{"compound": "ZnNi3B", "space_group": "No. 221", "method": "DFT-r2SCAN", "volumetric mass density [g/cm^3]": 7.81, "energy relative to competing phases [meV/atom]": 142, "cohesion energy [eV atom⁻¹]": 4.46, "density of states at the Fermi energy [per eV per atom]": 0.80}
{"compound": "LuCo2PH", "space_group": "Cmcm", "method": "DFT-r2SCAN", "volumetric mass density [g/cm^3]": 9.60, "cohesion energy [eV atom⁻¹]": 4.60, "density of states at the Fermi energy [per eV per atom]": 0.42}